Calculated properties

When the surface reaction N2H4(ads) + I(ads) → NH2NH(ads) + HI(ads) on Mo(110) bearing 5.3 preadsorbed I per nm² (1.12 nm² cell) is calculated with rev-vdW-DF2 (remark: this method missed its lab check on clean surfaces' barriers; the layer rearranges into a higher form than its reference, and a lower one may exist; the barrier may be too high, as the path starts above the reactants' lowest state), the barrier height from the separately adsorbed reactants is 1.73 eV.

When the Langmuir–Hinshelwood reaction between Si3H8* and Cl* giving SiH3SiH2SiH2* and HCl* on Si-terminated HfSi(210) (axis convention b < c < a) is calculated with RPBE//rev-vdW-DF2 (remark: an adsorbate has partly split; a reactant or product has no intact minimum), the barrier height from the separately adsorbed reactants is 1.86 eV.

When the hydrogen-transfer step HCOOH* + Me-amd* → HCOO* + HMe-amd* over Co(0001) (HMe-amd: N,N'-dimethylacetamidine, Me-amd: N,N'-dimethylacetamidinate) is calculated with r2SCAN+rVV10//rev-vdW-DF2 (remark: the same calculation in rev-vdW-DF2 missed its lab check), the barrier height from the separately adsorbed reactants is 0.37 eV.

We ran r2SCAN+rVV10//rev-vdW-DF2 on the reaction RuOF4* + Zn* → RuOF3* + ZnF* on Ru(0001) precovered with 15.7 Zn per nm² (1.02 nm² cell) (remark: the same calculation in rev-vdW-DF2 missed its lab check on clean surfaces' barriers; an adsorbed state may be short-lived; the path may rise further; the barrier may be too low, as DFT didn't follow the whole path; a lower minimum lies just before the saddle; only an estimate, as no saddle converged; the top lies below the separated reactants or products) and found that its barrier height from the separately adsorbed reactants is -0.16 eV.

We ran r2SCAN+rVV10//rev-vdW-DF2 on the reaction Mo(N(CH3)2)4* + H* → Mo(N(CH3)2)3* + HN(CH3)2* on Si-terminated tetragonal MoSi2(112) (remark: the same calculation in rev-vdW-DF2 missed its lab check; the surface itself rearranges; the barrier may be far too high, as the path may not begin at the reactant's lowest pose; only an estimate, as no saddle converged; further bonds break past the saddle) and found that its barrier height from the separately adsorbed reactants is 1.78 eV.

We ran rev-vdW-DF2 on the reaction Si3H8* + Cl* → SiH3SiH2SiH2* + HCl* on Si-terminated CoSi2(111) precovered with 9.0 Cl per nm² (1.12 nm² cell) (remark: this method missed its lab check on clean surfaces' barriers; the surface itself rearranges; the layer rearranges into a higher form than its reference, and a lower one may exist; the barrier may be too high, as the path starts above the reactants' lowest state; may include a further rebuilding of the surface; a lower path may have been missed; only an estimate, as no saddle converged) and found that its barrier height from the separately adsorbed reactants is 3.24 eV and its Ea of the reverse step, with the products adsorbed apart as the reference is 2.65 eV.

We ran r2SCAN+rVV10//rev-vdW-DF2 on the reaction of adsorbed NH3 with adsorbed oxygen to form adsorbed NH2 and adsorbed OH on Al/Cu-terminated θ-CuAl2(101) (remark: the same calculation in rev-vdW-DF2 missed its lab check; the surface itself rearranges) and found that its barrier height from the separately adsorbed reactants is 0.71 eV.

When the reaction HI* + F* → HF* + I* on Rh(111) precovered with 11.9 F per nm² (1.01 nm² cell) is calculated with rev-vdW-DF2 (remark: this method missed its lab check on clean surfaces' barriers; an adsorbed state may be short-lived; the path may rise further; only an estimate, as no saddle converged; the top lies below the separated reactants or products), the barrier height from the separately adsorbed reactants is -0.45 eV and the Ea of the reverse step, with the products adsorbed apart as the reference is 2.44 eV.